| Compound | Symmetry | Method | Result |
|---|---|---|---|
| La3Mg3AuIn2 | P-62m | r2SCAN | NN Mg–Au separation 2.97 Å; NN Mg–In separation 3.08 Å; NN La–Au separation 3.17 Å |
| LiYSeS | R3m, no. 160 | r2SCAN | NN Y–S separation 2.74 Å; NN Li–Se separation 2.78 Å |
| Zr₆Co₂Ir | Immm, no. 71 | r2SCAN | minimum Co–Co interatomic distance 2.46 Å; NN Zr–Co separation 2.47 Å; NN Zr–Ir separation 2.73 Å |
| YScAs₂ | R-3m, no. 166 | r2SCAN | NN Sc–As separation 2.77 Å; NN Y–As separation 2.88 Å |
| Tl₂In₂Se₃ | C2/m, no. 12 | r2SCAN+rVV10 | NN In–Se separation 2.64 Å; NN Tl–Se separation 3.25 Å |
| NaLi₂NpCl₆ | R3, no. 146 | r2SCAN | NN Li–Cl separation 2.49 Å; NN Np–Cl separation 2.74 Å; NN Na–Cl separation 2.76 Å |
| FePd₂Pt₅ | I4/mmm, no. 139 | r2SCAN | NN Fe–Pt separation 2.71 Å; minimum Pt–Pt interatomic distance 2.71 Å; minimum Pd–Pd interatomic distance 2.76 Å |
| CsRbGeI₄ | I4mm, no. 107 | r2SCAN+rVV10 | NN Ge–I separation 2.90 Å; NN Rb–I separation 3.67 Å; NN Cs–I separation 3.72 Å |
| Y₂RhIrGa₂ | Pmc2₁, no. 26 | r2SCAN | NN Rh–Ga separation 2.55 Å; NN Ir–Ga separation 2.56 Å; NN Y–Ir separation 2.95 Å; NN Y–Rh separation 2.95 Å |
| Hf₂Pd₉Sn | P4/mmm, no. 123 | r2SCAN | NN Hf–Pd separation 2.79 Å; minimum Pd–Pd interatomic distance 2.80 Å; NN Pd–Sn separation 2.82 Å |
| PaPuO6 | I4/m | r2SCAN | NN Pu–O separation 1.90 Å; NN Pa–O separation 1.96 Å |
| La2RhSi | R3m | r2SCAN+rVV10 | NN Rh–Si separation 2.47 Å; NN La–Rh separation 3.01 Å; NN La–Si separation 3.03 Å |
| GeOSe | I2₁2₁2₁, no. 24 | r2SCAN | NN Ge–O separation 1.78 Å; NN Ge–Se separation 2.34 Å |
| Hg₃S₂ | Fdd2, no. 43 | r2SCAN+rVV10 | NN Hg–S separation 2.38 Å; minimum Hg–Hg interatomic distance 3.18 Å |
| Ni8As2P | Immm | r2SCAN | NN Ni–P separation 2.25 Å; NN Ni–As separation 2.30 Å |
| CrPS₃ | Pnma, no. 62 | r2SCAN+rVV10 | NN P–S separation 2.13 Å; NN Cr–S separation 2.33 Å |
| RbC2N2I3 | Pmmn | r2SCAN+rVV10 | NN C–N separation 1.16 Å; NN C–I separation 2.05 Å; NN Rb–N separation 2.96 Å; minimum I–I interatomic distance 3.24 Å |
| Pb(SH)Br | C2/m, no. 12 | r2SCAN+rVV10 | NN H–S separation 1.35 Å; NN Pb–S separation 2.81 Å; NN H–Br separation 2.94 Å |
| PbAlCl₅ | C2/c, no. 15 | r2SCAN+rVV10 | NN Al–Cl separation 2.15 Å; NN Pb–Cl separation 2.75 Å |
| Y2OBr3 | C2/m | r2SCAN+rVV10 | NN Y–O separation 2.22 Å; NN Y–Br separation 2.89 Å |
| Li4CeSc3S8 | R-3m | r2SCAN | NN Li–S separation 2.58 Å; NN Sc–S separation 2.61 Å; NN Ce–S separation 2.76 Å |
| Mg₂Ga₂Al₃ | C2/m, no. 12 | r2SCAN | minimum Ga–Ga interatomic distance 2.50 Å; NN Ga–Al separation 2.62 Å; NN Mg–Ga separation 2.72 Å |
| Mn₅Pd₆In | P2/m, no. 10 | r2SCAN | NN Mn–Pd separation 2.70 Å; NN Pd–In separation 2.76 Å |
| K2GeCl4F2 | C2/m | r2SCAN | NN Ge–F separation 1.80 Å; NN Ge–Cl separation 2.30 Å; NN K–F separation 2.78 Å |